{"formula": "Ca", "sg": "P63/mmc", "xc": "DFT (r2SCAN)", "electrical resistivity of a square nanowire 8 nm wide at room temperature (r2SCAN) [μΩ·cm]": 20.8}
{"formula": "NaCl-type ThN", "xc": "DFT (r2SCAN)", "electrical resistivity of a square nanowire 8 nm wide at room temperature (r2SCAN) [μΩ·cm]": 30.6}